{"formula": "Nb2Pt9Ga", "sg": "P4/mmm", "xc": "r2SCAN", "unscreened Drude ħω_p [eV]": 2.43, "minimum principal-axis bare plasma energy ħω_p,min [eV]": 1.83, "lowest plasmon energy ħω_pl [eV]": 13.16, "solar absorptance of an opaque sample [%]": 41, "visible transmittance T_vis at a film thickness of 10 nm [%]": 12, "hyperbolic bandwidth [eV]": 0.00}